Simulation summary

According to r²SCAN, Ga at the Σ19 (116)[1-10] symmetric tilt grain boundary in bcc Mo (substituting for Mo 0.9 Å from the boundary plane, one solute atom per 0.61 nm²) (remark: this method missed its lab check) has a segregation energy relative to a substitutional site in bulk Mo (negative = favorable segregation) of -0.90 eV.